DFT results

Q: What does transition-state theory on r2SCAN+rVV10 give for the etch step *Al + *OH + HF(g) + H2O(g) → *Al-F + H2O(g) + H2O(g) (HF turning OH into H2O, with H2O as the proton's relay) on a-Al₂O₃ with 7.2 OH/nm² (1.11 nm² cell) (remark: not checked against measurements; a lower path may exist; one patch of a glass that a learned potential made; the products lie above the transition state; the surface is metastable, as it has a lower form)?
A: The log10 of the rate constant of crossing the barrier in s⁻¹ (from the adsorbed state, 25 °C) is 3.7, the log10 of the rate constant of crossing the barrier in s⁻¹ (from the adsorbed state, 250 °C) is 7.5 and the log10 of the rate constant of crossing the barrier in s⁻¹ (from the adsorbed state, 600 °C) is 9.5.

Q: What does transition-state theory on HSE06-D3(BJ)//r2SCAN+rVV10 give for the reaction O-H* + ZrCl4 → O-ZrCl3* + HCl (first ligand exchange) on α-cristobalite SiO2(101) with 4.9 single silanols per nm² (1.63 nm² cell) (remark: r2SCAN+rVV10 missed its lab check on barriers; a lower path may exist; the saddle may be that of another motion)?
A: The log10 of the rate constant of crossing the barrier in s⁻¹ (from the adsorbed state, 100 °C) is 6.1, the log10 of the rate constant of crossing the barrier in s⁻¹ (from the adsorbed state, 200 °C) is 7.8, the log10 of the rate constant of crossing the barrier in s⁻¹ (from the adsorbed state, 300 °C) is 8.9 and the log10 of the rate constant of crossing the barrier in s⁻¹ (from the adsorbed state, 400 °C) is 9.6.

Task: estimate the transition-state theory on r2SCAN+rVV10 result for the reaction Si3H8(g) + H* → Si2H5* + SiH4(g) (exchange with a surface group; the molecule's Si atom gives one of its own H atoms to the leaving group, and takes the surface's) at a surface Ge atom next to Ge on H-covered Si(001)-2×1 (2.36 nm² cell) (remark: not checked against measurements).
Answer: log10 of the rate constant of crossing the barrier in s⁻¹ (from the adsorbed state, 800 °C) 4.3 and log10 of the rate constant of crossing the barrier in s⁻¹ (from the adsorbed state, 1000 °C) 5.6

Q: What does transition-state theory on HSE06-D3(BJ)//r2SCAN+rVV10 give for the reaction SiHCl(g) + H* → SiH2Cl* (insertion in a surface bond) at a surface Si atom on hydrogen-terminated Si(001)-2×1 surface (2.36 nm² cell) (remark: not checked against measurements)?
A: The log10 of the rate constant of crossing the barrier in s⁻¹ (from the adsorbed state, 400 °C) is 10.6, the log10 of the rate constant of crossing the barrier in s⁻¹ (from the adsorbed state, 600 °C) is 11.1, the log10 of the rate constant of crossing the barrier in s⁻¹ (from the adsorbed state, 800 °C) is 11.4 and the log10 of the rate constant of crossing the barrier in s⁻¹ (from the adsorbed state, 1000 °C) is 11.6.

Task: estimate the transition-state theory on r2SCAN+rVV10 result for the reaction CH3* + H* → CH4(g) (recombinative desorption) at two bonded surface atoms (Ge-CH3 and Ge-H) on H-covered Ge(110) surface, apart from the reacting sites (1.36 nm² cell) (remark: this method missed its lab check on barriers; a higher saddle may lie on the way; the surface rearranged as it relaxed).
Answer: log10 of the rate constant of crossing the barrier in s⁻¹ (300 °C) -8.6, log10 of the rate constant of crossing the barrier in s⁻¹ (400 °C) -5.3 and log10 of the rate constant of crossing the barrier in s⁻¹ (500 °C) -2.9

Task: estimate the transition-state theory on ωB97M-V//r2SCAN+rVV10 result for the reaction CH3* → CH2* + H* (decomposition of an adsorbed fragment; the group's H moves to a surface Si atom that is two bonds from its site) at two neighbouring atoms of a step's edge (Si-CH3 and bare Si) on otherwise H-passivated 4H-SiC(0001̄) surface with bilayer-high steps (2.62 nm² cell) (remark: r2SCAN+rVV10 missed its lab check on barriers).
Answer: log10 of the rate constant of crossing the barrier in s⁻¹ (1100 °C) 7.9, log10 of the rate constant of crossing the barrier in s⁻¹ (1350 °C) 8.7 and log10 of the rate constant of crossing the barrier in s⁻¹ (1600 °C) 9.3

Task: estimate the transition-state theory on HSE06-D3(BJ)//r2SCAN+rVV10 result for the reaction O-H* + TiCl4 → O-TiCl3* + HCl (first ligand exchange) on hydroxylated (001) surface of anatase TiO₂, bearing 4.7 terminal OH groups per square nanometre (1.28 nm² cell) (remark: r2SCAN+rVV10 missed its lab check on barriers; a more strongly bound state lies off this path; other bonds change too; the products lie above the transition state).
Answer: log10 of the rate constant of crossing the barrier in s⁻¹ (from the adsorbed state, 100 °C) 10.9, log10 of the rate constant of crossing the barrier in s⁻¹ (from the adsorbed state, 200 °C) 11.3, log10 of the rate constant of crossing the barrier in s⁻¹ (from the adsorbed state, 300 °C) 11.5 and log10 of the rate constant of crossing the barrier in s⁻¹ (from the adsorbed state, 400 °C) 11.7

Task: estimate the transition-state theory on r2SCAN+rVV10 result for the etch step *MoCl + *Cl → MoCl2(g) (the Mo is an adatom, and takes Cl from the terrace) on Mo(110) with 3.6 Cl/nm² on the terrace (1.12 nm² cell) (remark: not checked against measurements; a lower path may exist; the products lie above the transition state).
Answer: log10 of the rate constant of crossing the barrier in s⁻¹ (25 °C) -1.3, log10 of the rate constant of crossing the barrier in s⁻¹ (250 °C) 4.8 and log10 of the rate constant of crossing the barrier in s⁻¹ (600 °C) 8.0

Q: What does transition-state theory on r2SCAN+rVV10 give for the reaction Si2H6(g) → Si2H5* + H* (dissociative adsorption) at the two atoms of one dimer (bare Si and bare Si) on clean Si(001)-2×1, with one Ga atom in the nearest like top site that isn't bonded to the site (2.36 nm² cell) (remark: this method missed its lab check on barriers)?
A: The log10 of the rate constant of crossing the barrier in s⁻¹ (from the adsorbed state, 800 °C) is 10.7 and the log10 of the rate constant of crossing the barrier in s⁻¹ (from the adsorbed state, 1000 °C) is 10.8.

Task: estimate the transition-state theory on HSE06-D3(BJ)//r2SCAN+rVV10 result for the reaction O-H* + TiCl4 → O-TiCl3* + HCl (first ligand exchange) on hydroxylated wurtzite ZnO(10-10), with 3.0 terminal OH, 3.0 bridging OH and 3.0 H2O per nm² (1.34 nm² cell) (remark: r2SCAN+rVV10 missed its lab check on barriers; a lower path may exist; other bonds change too).
Answer: log10 of the rate constant of crossing the barrier in s⁻¹ (from the adsorbed state, 100 °C) 2.0, log10 of the rate constant of crossing the barrier in s⁻¹ (from the adsorbed state, 200 °C) 4.3, log10 of the rate constant of crossing the barrier in s⁻¹ (from the adsorbed state, 300 °C) 5.9 and log10 of the rate constant of crossing the barrier in s⁻¹ (from the adsorbed state, 400 °C) 6.9

Q: What does transition-state theory on ωB97M-V//r2SCAN+rVV10 give for the reaction N-H* + Zr(NEtMe)4 → N-Zr(NEtMe)3* + HNEtMe (first ligand exchange) on β-Si3N4(0001) with 6.0 NH2 and 6.0 NH per nm² (1.50 nm² cell) (remark: r2SCAN+rVV10 missed its lab check on barriers)?
A: The log10 of the rate constant of crossing the barrier in s⁻¹ (from the adsorbed state, 100 °C) is 2.2, the log10 of the rate constant of crossing the barrier in s⁻¹ (from the adsorbed state, 200 °C) is 4.4, the log10 of the rate constant of crossing the barrier in s⁻¹ (from the adsorbed state, 300 °C) is 5.8 and the log10 of the rate constant of crossing the barrier in s⁻¹ (from the adsorbed state, 400 °C) is 6.8.

Q: What does transition-state theory on rev-vdW-DF2//r2SCAN+rVV10 give for the reaction O-H* + O-ZnEt* → (O)2Zn* + C2H6 (later ligand exchange; following O-H* + ZnEt2 → O-ZnEt* + C2H6; the grafted Zn is bonded to one O and one OH of the surface) on hydroxylated monoclinic HfO₂(1̄11) surface with terminal and bridging OH densities of 2.3 and 2.3 nm⁻², respectively (1.31 nm² cell) (remark: r2SCAN+rVV10 missed its lab check on barriers)?
A: The log10 of the rate constant of crossing the barrier in s⁻¹ (100 °C) is -9.4, the log10 of the rate constant of crossing the barrier in s⁻¹ (200 °C) is -4.8, the log10 of the rate constant of crossing the barrier in s⁻¹ (300 °C) is -1.8 and the log10 of the rate constant of crossing the barrier in s⁻¹ (400 °C) is 0.3.